{"compound": "alpha-Al2O3", "system": "gold replacing aluminum (Au_Al), charge 0, spin 1, about C3 symmetry, nucleus: Au with 6 O at 2.06 to 2.16 Å, part of the defect and with the most spin", "method": "r2SCAN on HSE06 geometries", "remark": "transition-metal guests' couplings missed their lab check; the orbital term is left out, and may be large", "¹⁹⁷Au Fermi contact term a_iso [MHz]": -128, "¹⁹⁷Au hyperfine anisotropy parameter (A∥ − a_iso)/2 [MHz]": -1.50}
{"compound": "hexagonal Ti2AlC", "space_group": "No. 194", "system": "N bound to the Ti vacancy, N next to 2 Al and 2 Ti, one Al atom moved from its own site to a site of Ti, including the vacancy's formation, N taken from NH3 with release of H2, removed Ti referred to the pure element", "method": "RPBE on rescaled r2SCAN geometries", "remark": "not checked against measurements", "heat of solution without zero-point correction [eV]": 4.02, "E_sol incl. r2SCAN ZPE [eV]": 3.60}
{"compound": "bare Al(111)", "system": "band of the symmetric N-C stretch of CH3 bonded to N (one mode per cell) at the reacting site before the step SiMe3* → SiMe2* + Me* (earlier: SiMe3(NMe2) dissociates at its bond to NMe2), 1.1 nm² cell", "method": "r2SCAN+rVV10", "remark": "such values missed their lab check in r2SCAN+rVV10", "vibrational frequency in the harmonic approximation [cm-1]": 905, "harmonic frequency ω of the deuterated analog (D for H) [cm-1]": 801}
{"compound": "bare Rh(111)", "system": "band of the in-plane vibration of H bonded to three Rh (the higher in wavenumber of 2 such; one mode per cell) at the reacting site before the step Et* + H* → C2H6 (earlier: C2H6 dissociates at a bond to H), 1.0 nm² cell", "method": "r2SCAN+rVV10", "remark": "not checked against measurements", "IIR per cell (E ⊥ surface) [km/mol]": 0.0}
{"compound": "C-type Y2O3", "system": "complex formed by germanium replacing yttrium and germanium replacing yttrium (Ge_Y–Ge_Y), charge +1, spin 1/2, on the Y site with 6 O at a mean 2.28 Å and the Y site with 6 O at a mean 2.28 Å, about C1 symmetry, nucleus: Y with 6 O at 2.22 to 2.48 Å, 3.69 Å from the atom with the most spin", "method": "DD-PBE0 on HSE06 geometries", "remark": "this charge is never the stable one", "local spin population from Voronoi analysis [electrons]": 0.007}
{"compound": "NH2* + O* -> NH* + OH* step on the Al-terminated Ni2Al3(10-11) slab", "method": "optB88-vdW//rev-vdW-DF2", "remark": "not checked against measurements", "reaction energy with each species adsorbed separately [eV]": 0.73}
{"compound": "wurtzite AlN", "space_group": "P63mc", "system": "vanadium (V, which isn't a vacancy) on Al's site, charge 0, spin 1, about C3v symmetry, nucleus: Al with 4 N at 1.88 to 1.90 Å, 3.05 Å from the atom with the most spin, mean of 3 alike", "method": "DD-PBE0 on HSE06 geometries", "remark": "the isotropic part lacks core polarization", "a_iso(²⁷Al) [MHz]": 8.53, "²⁷Al dipolar hyperfine coupling b (A∥ = a_iso + 2b) [MHz]": 0.83}
{"compound": "surface step Cu(acac)2* → Cu(acac)* + acac* on a θ-CuAl2(001) slab with Al termination carrying 3.8 preadsorbed CH3 per nm²", "system": "1.83 nm² cell, acac: acetylacetonate", "method": "harmonic transition-state theory on r2SCAN+rVV10//rev-vdW-DF2", "remark": "the same calculation in rev-vdW-DF2 missed its lab check on clean surfaces' barriers; the surface itself rearranges; an adsorbed state may be short-lived; it may split as it lands; the search may have missed a lower arrangement of the layer; may be too fast, as any rise to the separated fragments isn't counted", "log10 of the forward rate coefficient in s⁻¹ at 200 °C": 7.5, "log10 of the forward rate coefficient in s⁻¹ at 300 °C": 8.4, "log10 of the forward rate coefficient in s⁻¹ at 400 °C": 9.1}
{"compound": "H-covered Ge(001)-2×1", "system": "reaction GeH3SiH3(g) + H* → GeH3* + SiH4(g) (exchange with a surface group; the two bonds swap partners) at a surface Sn atom next to Ge, 2.56 nm² cell", "method": "HSE06-D3(BJ)//r2SCAN+rVV10", "remark": "not checked against measurements", "E_ads of the unreacted molecule (negative = bound) [eV]": -0.53, "energy change from the separated reactants to the separated products, at the energetically preferred site found [eV]": -0.60}
{"compound": "free-standing (100) slab of polar orthorhombic (Pca21) HfO2 with 6 cation layers", "system": "polar axis c, 1×2 cell, bare, doped with 1 N for O and 1 F for O per 51 Å² cell, dopants in the middle layers", "method": "r2SCAN+rVV10", "remark": "not checked against measurements; the doped film is only metastable", "mean Δ bond vector, doped vs undoped, cation layer 1 from the surface, symmetrized over both faces [Å]": 0.01, "mean Δ bond vector, doped vs undoped, cation layer 2 from the surface, symmetrized over both faces [Å]": 0.04, "mean Δ bond vector, doped vs undoped, cation layer 3 from the surface, symmetrized over both faces [Å]": 0.09}
{"compound": "the reaction Hf(N(CH3)2)3(Cp)* → Hf(cyclo[CCHCHCHCH])(N(CH3)2)3* + H* on Si-terminated HfSi(210) (axes b < c < a)", "method": "harmonic transition-state theory on rev-vdW-DF2", "remark": "this method missed its lab check on barriers", "log10 of the forward rate coefficient in s⁻¹ at 200 °C": 6.7, "log10 of the forward rate coefficient in s⁻¹ at 300 °C": 7.8, "log10 of the forward rate coefficient in s⁻¹ at 400 °C": 8.5, "log10 of the reactive uptake coefficient per gas-surface collision at T = 300 °C": -0.1}
{"compound": "non-crystalline GeS2", "system": "reaction Ge-S + H2 → Ge-H + H-S of one molecule with one Ge-S bond, at one 2.25 Å bond picked for a low transition state, with the attacked Ge bonded to 4 S, and the leaving S to 2 Ge at an angle of 104° to the bond", "method": "PBE0-D3(BJ) on r2SCAN+rVV10 geometries", "remark": "not checked against measurements; a learned potential made the glass; other bonds change too; the molecule is no longer intact at the start; includes a lasting rearrangement of the glass", "relative energy ΔE of the reactant complex (free gas + empty glass = 0) [eV]": -0.18}
{"compound": "zinc-blende ZnS(110), with one H2S for each top Zn, a third of them split into SH and H", "system": "band of the S-H stretch of SH bonded to Zn (one mode per cell) at the reacting site before the step S-H* + MoO2Cl2 → S-MoO2Cl* + HCl, 1.2 nm² cell", "method": "GGA-PBEsol", "remark": "not checked against measurements", "IIR per cell (E ⊥ surface) [km/mol]": 0.1}
{"compound": "CaTiO3 (perovskite, 8 f.u.) with In-for-Ti substitution (×1) and interstitial H (×1)", "system": "lowest arrangement found, stress-free, space group P1", "method": "DD-PBE0 on r2SCAN+rVV10 geometries", "remark": "not checked against measurements", "computed band-gap energy [eV]": 4.02}
{"compound": "SiMeCl3 adsorbed on bare monoclinic ZrO2(-111)", "system": "coverage 0.75 per nm², intact", "method": "r2SCAN+rVV10", "remark": "at best metastable, as a reacted form is lower in r2SCAN+rVV10", "length of the shortest adsorbate-to-surface Cl-Zr bond [Å]": 2.66, "length of the shortest adsorbate-to-surface Si-O bond [Å]": 1.71, "largest change in Si–Cl bond distance upon adsorption [Å]": 0.194, "largest change in Si–C bond distance upon adsorption [Å]": 0.029, "largest change in C–H bond distance upon adsorption [Å]": 0.001}
{"compound": "clean (110) surface of tungsten", "system": "surface W atom (bonded to 10 W, and to N of the adsorbate; 0.2 Å above the adsorbate-free surface's top heavy atom; one of 3 alike) beside intact adsorbed Hf(NEtMe)4, coverage 0.67 per nm²", "method": "r2SCAN on r2SCAN+rVV10 geometries", "ground-state Bader charge of W [e]": 0.14, "Bader charge on core-ionised W, counting the hole's positive charge [e]": -0.46, "initial-state ΔBE(W 4f7/2) range across like atoms (max − min) [eV]": 0.15}
{"compound": "amorphous In-Ga-Zn oxide (In:Ga:Zn = 2:1:2)", "system": "O atom (bonded to 3 In and 1 Ga; 2.37 Å from the defect) at an O vacancy holding one H (charge -1; as H on metal; the missing O was bonded to 2 In and 1 Ga; nearest metals Ga at 1.6 Å, In at 1.6 Å, In at 2.8 Å, Ga at 3.2 Å and Zn at 3.5 Å)", "method": "LAK on r2SCAN geometries", "remark": "such values missed their lab check; a learned potential made the glass; it may ionize in a larger cell; metals trap two of the electrons, and in HSE06 such forms are almost never as stable as charge +1", "oxygen-17 quadrupolar coupling C_Q [MHz]": -1.10}
{"compound": "β-Si3N4", "system": "complex formed by titanium replacing silicon and magnesium replacing silicon (Ti_Si–Mg_Si), charge -1, spin 1/2, about C1 symmetry, nucleus: Si with 4 N at 1.72 to 1.74 Å, 1.74 Å from the atom with the most spin, the higher in isotropic coupling's size of 2 such", "method": "HSE", "local spin population from Voronoi analysis [electrons]": 0.003, "spin-up minus spin-down s occupation in the atom's PAW sphere [electrons]": -0.003, "PAW-sphere p spin population of the atom [electrons]": -0.007, "d-projected spin magnetization within the atom's PAW sphere [electrons]": 0.007}
{"compound": "clean Si0.25Ge0.75(001)-2×1", "system": "band of the Si-H stretch of SiH2 bonded to C and Si (2 modes per cell) at the reacting site after the step SiH3CH3(g) → SiH2CH3* + H* (at the two atoms of one dimer (bare Si and bare Si)), 2.5 nm² cell", "method": "r2SCAN+rVV10", "remark": "the product may have lower forms", "intensity-weighted mean harmonic frequency [cm-1]": 2176, "anharmonic vibrational frequency in the Morse approximation [cm-1]": 2097, "harmonic frequency ω of the deuterated analog (D for H) [cm-1]": 1564}
{"compound": "Ta5N6", "space_group": "P63/mcm", "system": "interstitial Ir", "method": "r²SCAN", "remark": "not checked against measurements; the ideal crystal is unstable in this method", "solution energy of Ir relative to bulk Ir [eV]": 5.40}
{"compound": "hydrogen-terminated germanium (111) with one Ge-H bond per top-layer atom", "system": "etch step (*Ge)GeF3 + HCl(g) → *GeH + GeClF3(g) (HCl breaking the last Ge-Ge back bond; once the site has reacted with 2 HF), 1.25 nm² cell", "method": "r2SCAN+rVV10", "remark": "may include the relief of strain in an etched pit", "shift in the out-of-plane dipole per cell relative to the pre-step surface (positive toward vacuum, after reaction and loss of any volatile product) [e Å]": 0.51}
{"compound": "a-Ga2O3:H_i", "system": "mean over samples", "method": "HSE06 (relaxed in HSE06) + transition-state theory with r2SCAN prefactors", "remark": "a learned potential made the glass; the activation energy is too high, to judge by measurements", "defect diffusivity at 100 °C in charge state +1, as log10(D in cm²/s)": -18.2, "defect diffusivity at 200 °C in charge state +1, as log10(D in cm²/s)": -14.7, "defect diffusivity at 300 °C in charge state +1, as log10(D in cm²/s)": -12.4, "defect diffusivity at 400 °C in charge state +1, as log10(D in cm²/s)": -10.8}
{"compound": "bare α-quartz SiO2(0001), closed by siloxane bridges", "system": "reaction Ta(NMe2)5 → Ta(NMe2)4* + NMe2* (dissociative adsorption), 1.44 nm² cell", "method": "HSE06-D3(BJ)//r2SCAN+rVV10", "remark": "one edge is a state of the slab's back", "computed E_gap (thin slab, incl. surface states, before reaction) [eV]": 7.71, "E_HOMO − E_vac of the slab before the reaction step [eV]": -9.71, "slab LUMO energy relative to vacuum before the reaction step [eV]": -2.00, "computed electronic gap of the thin slab model with its surface states in the TS structure [eV]": 4.16}
{"compound": "a shorted capacitor of polar (Pca21) Hf0.5Zr0.5O2 (001) between W(110) electrodes", "system": "8 cation planes thick, ordered alloy, bcc W strained to fit the film, abrupt single-domain model, polarization counted from cubic fluorite, polarized from bottom to top, with one added O atom between cation planes 3 and 4 from the bottom, one per 79 Å², neutral cell", "method": "LDA on r2SCAN+rVV10 geometries", "remark": "not checked against measurements", "incorporation energy of the added O relative to O2 at 0 K, uncorrected [eV]": 0.92}
{"compound": "gaseous Mo((CH3)3CN)2ClI", "method": "ωB97X-D3(BJ)", "μ_tot [D]": 4.97}
{"compound": "perovskite SrZrO3 with 1 Sc_Zr and 1 Nb_Zr substitutions in 8 formula units", "system": "lowest arrangement found, stress-free, space group P-1, pseudocubic axes a ≤ b ≤ c, single domain at 0 K and fixed strain", "method": "r2SCAN+rVV10 with PBEsol's Born charges and ε∞", "remark": "not checked against measurements", "large-signal permittivity along c over ±1 MV/cm": 40.6, "induced polarization along c at 1 MV/cm [μC/cm²]": 3.50, "ESD at 1 MV/cm along c [J/cm³]": 1.73}
{"compound": "(10-14) CoCl2", "system": "reaction Co* + Cl* + H2O(g) → Co(OH)* + HCl(g) at a top Co atom (originally bonded to 5 Cl), 1.49 nm² cell", "method": "HSE06-D3(BJ)//r2SCAN+rVV10", "remark": "not checked against measurements", "reaction energy of the ligand's uptake [eV]": 0.45}
{"compound": "triclinic Ge4SeS3", "space_group": "No. 2", "system": "arsenic interstitial defect (As_i), an ordered alloy", "method": "r2SCAN+rVV10", "remark": "this charge state isn't settled", "arsenic Bader net charge at a total defect charge of +1 [e]": 0.06}
{"compound": "TaN(100) (cubic, clean, distorted)", "system": "surface N atom (bonded to 5 Ta, and to Ti of the adsorbate; 0.6 Å below the adsorbate-free surface's top heavy atom) beside intact adsorbed Ti(OiPr)4, coverage 0.65 per nm²", "method": "r2SCAN on r2SCAN+rVV10 geometries", "remark": "the thin slab distorts; the surface is metastable, as it has a lower form", "ground-state Bader charge of N [e]": -1.82, "Bader charge on core-ionised N, counting the hole's positive charge [e]": -1.50}
{"compound": "gaseous BCl3(PH3)", "system": "name: trichloro(phosphine)boron", "method": "G0W0@ωB97X-D3(BJ)//ωB97X-D3(BJ)", "ionisation energy of occupied level 1, counted from the highest, degenerate levels grouped [eV]": 10.7, "ionisation energy of occupied level 2, counted from the highest, degenerate levels grouped [eV]": 11.2, "ionisation energy of occupied level 3, counted from the highest, degenerate levels grouped [eV]": 11.8, "ionisation energy of occupied level 4, counted from the highest, degenerate levels grouped [eV]": 14.1, "ionisation energy of occupied level 5, counted from the highest, degenerate levels grouped [eV]": 14.5, "ionisation energy of occupied level 6, counted from the highest, degenerate levels grouped [eV]": 16.2}
{"compound": "cubic GaN", "space_group": "No. 216", "system": "in shear on (111) along [1-10], other stresses relaxed", "method": "r²SCAN", "change in volume when sheared to 21% strain [%]": -1.6, "change in volume when sheared to 24.5% strain [%]": -2.2, "change in volume when sheared to 28% strain [%]": -3.0, "change in volume when sheared to 31.5% strain [%]": -3.8, "change in volume when sheared to 35% strain [%]": -4.6, "change in volume when sheared to 36.5% strain [%]": -5.0}
{"compound": "4H-SiC", "system": "complex formed by gallium replacing silicon and boron replacing silicon (Ga_Si–B_Si), 4H polytype, charge -1, spin 1/2, on the hexagonal site of Si and the hexagonal site of Si, about C1 symmetry, nucleus: Ga with 4 C at 1.98 to 2.15 Å, part of the defect, 2.15 Å from the atom with the most spin", "method": "r2SCAN on HSE06 geometries", "remark": "the isotropic part lacks core polarization; in a test radical the isotropic part was over 25% off the all-electron value", "A_iso(⁶⁹Ga) [MHz]": -114, "⁶⁹Ga anisotropic hyperfine parameter b (A∥ = a + 2b) [MHz]": 36.3}